## third intermediate in the aqueous cleavage of the Ge-O bond of GeF3-OSi(OH)3 (a cluster model of a silicate of Ge) by HF, 3 further explicit waters, etchant at 1 mol/L, associative path; at this point: adduct
B3LYP-D4/C-PCM results
germanium–oxygen separation along the bond to the leaving group: 1.969 Å

## reaction Ru(dmpd)2* → Ru(dmpd)* + dmpd* on Ru(0001) precovered with 5.0 O per nm², 1.59 nm² cell, dmpd: 2,4-dimethylpentadienyl
harmonic transition-state theory on rev-vdW-DF2 results
remark: this method missed its lab check on clean surfaces' barriers; DFT didn't follow the whole path; may be too fast, as any rise to the separated fragments isn't counted
log10 of the forward rate coefficient in s⁻¹ at 200 °C: 7.1
log10 of the forward rate coefficient in s⁻¹ at 300 °C: 8.0
log10 of the forward rate coefficient in s⁻¹ at 400 °C: 8.7

## reaction Al(Me-amd)Cl2* → AlCl2* + Me-amd* on Al/Cu-terminated θ-CuAl2(101), Me-amd: N,N'-dimethylacetamidinate
harmonic transition-state theory on rev-vdW-DF2 results
remark: this method missed its lab check on barriers; a lower minimum than the products' lies just after the saddle
log₁₀(k_−1/s⁻¹), reverse step, per site with θ = 1 for each reacting adsorbate, T = 300 °C: 13.1

## Si-Ti co-doped m-HfO2 (P21/c), 6.25 cat% Si and 6.25 cat% Ti, stress-free, Hf28Si2Ti2O64 SQS supercell, one configuration
DFT-LDA results
remark: not checked against measurements; the polar phase is strongly distorted; a more distorted form of the stress-free monoclinic phase is lower
energy relative to the polar o-phase (Pca2_1): -45.4 meV per formula unit

## gaseous Sb(SMe)3, name: tris(methanethiolato)antimony
B2GP-PLYP-D3(BJ)//ωB97X-D3(BJ) results
remark: not checked against measurements
first vertical ionization energy: 8.31 eV
ionization energy (adiabatic): 7.88 eV
EA (adiabatic): 0.74 eV
anion vertical electron detachment energy (VEDE): 1.94 eV

## boron phosphide (No. 216), under [100] uniaxial tensile stress
RPBE results
σ_true at 15% tensile strain: 42.1 GPa
σ_true at 17.5% tensile strain: 47.6 GPa
σ_true at 20% tensile strain: 52.4 GPa
σ_true at 22.5% tensile strain: 56.6 GPa
σ_true at 25% tensile strain: 60.0 GPa
σ_true at 27.5% tensile strain: 62.5 GPa

## gas-phase ligand exchange between WOF4 and SiH(CH3)3 to form WH(O)F3 and SiF(CH3)3
PBE0-D3(BJ)//ωB97X-D3(BJ) results
remark: not checked against measurements
activation enthalpy at 298 K relative to the separated reactants on the singlet surface: 54.7 kJ mol⁻¹

## amorphous ternary oxide containing gallium and zinc in a mole ratio of 1 to 5, O atom (bonded to 4 Zn; 3.85 Å from the defect) at interstitial H (charge +1; as a hydroxyl; nearest metals Zn at 2.4 Å, Zn at 2.4 Å, Zn at 2.5 Å, Zn at 2.6 Å and Zn at 2.8 Å)
HSE06 on r²SCAN geometries results
remark: such values missed their lab check; a learned potential made the glass; includes a lasting rearrangement of the glass
¹⁷O quadrupolar coupling constant C_Q: -1.73 MHz

## amorphous ternary oxide containing indium and zinc in a mole ratio of 1 to 3, Zn atom (bonded to 4 O; 3.61 Å from the defect) at interstitial H (charge -1; as a hydroxyl; nearest metals Zn at 2.3 Å, Zn at 2.4 Å, Zn at 2.4 Å, In at 2.7 Å and Zn at 2.8 Å)
r2SCAN meta-GGA results
remark: not checked against measurements; a learned potential made the glass; it may ionize in a larger cell; metals trap two of the electrons, and in HSE06 such forms are almost never as stable as charge +1; includes a lasting rearrangement of the glass; without the cell's charged background, about 0.2 eV higher per unit of positive charge; with the core hole its sign may differ
initial-state Zn 1s core-level shift (CLS) from the mean Zn binding energy in the defect-free film: -0.11 eV
initial-state contribution to the Zn 1s binding energy shift, referenced to the same atom with no defect present: -0.21 eV

## slab model of the orthorhombic Pbcn Hf0.5Zr0.5O2 (101) surface (free-standing, 8 cation layers), hkl relative to a 4.9 Å × 5.7 Å × 5.2 Å cell, alternating Hf and Zr cation planes, each surface covered with 3 H2O per 41 Å² cell
PBEsol on r²SCAN+rVV10 geometries results
remark: the same calculation in r2SCAN+rVV10 missed its lab check
surface energy per unit area (mean of both faces, relative to the crystal and free H2O at 0 K): -0.15 J/m²

## subsurface F interstitial in Mo(111), most stable subsurface site within 2.15 Å of the surface, 1.9 F per nm²
rev-vdW-DF2 results
F vibrational frequency (lowest of three modes, frozen lattice): 156 cm^-1
middle of the three vibrational frequencies of F (host atoms fixed): 271 cm^-1
highest of the three vibrational frequencies of F (host atoms fixed): 403 cm^-1

## BP:Si (F-43m, [Si] = 2.7×10²¹ cm⁻³, 6.25% of the B sublattice), periodically doped with neutral impurities, r2SCAN cell parameters from before doping, excluding SOC
LAK on r²SCAN geometries results
remark: not checked against measurements
energy shift of the top of the valence band on doping, with the cores of the host atoms lined up: -0.089 eV
band-unfolding weight of the VBM state: 99 %
projection of the VBM state onto Si: 2.5 %
doping-induced conduction band edge shift (aligned at the host cores): -0.220 eV
unfolded weight at the conduction band edge E_c: 98 %
projection of the CBM state onto Si: 5.8 %

## the aqueous cleavage of the Si-N bond of Si(OH)3-NHSiH3 (a cluster model of silicon nitride) by H3PO4, 1 further explicit water, etchant at 1 mol/L, associative path
LC-ωPBE-D3(BJ)/SMD//B3LYP-D4 results
remark: this method missed its lab check; ωB97M-V's Si-N barriers are far below those from measured etch rates
largest free energy barrier at 25 °C measured from the reactants or any preceding minimum: 34.8 kJ mol⁻¹
log10 of the Eyring rate constant per bond (s⁻¹) at 25 °C and 1 M etchant: 6.7

## amorphous Si3N4 with 4.3 F and 4.3 NH per nm², band of the N-H stretch of NH bonded to two Si (2 modes per cell), cell area 1.2 nm²
rev-vdW-DF2 results
remark: one small patch, and a learned potential made the glass
average interatomic distance in the bonds that stretch: 1.020 Å

## Si(001)–Si4O5N2 interface, Si atom (bonded to 1 H at 1.49 Å, 1 O at 1.63 Å and 2 Si at 2.32 to 2.36 Å; bonded to the added H; 1.1 Å into the Si from the interface) at a regular Si-Si bond with added 2 H (charge 0; 1.0 Å into the Si from the interface) in a stack
HSE06 ΔSCF results
remark: atoms' shifts narrowly missed their lab check; one small model of the interface; a bond of the stack has broken; the frozen core made Si's shifts 12% too large in test molecules
Si 2p core-level shift relative to the mean binding energy inside defect-free Si: 1.02 eV

## Ga2O3 (amorphous), O atom (bonded to 3 Ga; 2.43 Å from the defect) at interstitial H (charge +1; as a hydroxyl; nearest metals Ga at 2.4 Å, Ga at 2.5 Å, Ga at 2.5 Å, Ga at 2.6 Å and Ga at 3.0 Å)
r2SCAN meta-GGA results
remark: such values missed their lab check; a learned potential made the glass
¹⁷O quadrupolar coupling constant C_Q: 4.32 MHz
η (EFG): 0.85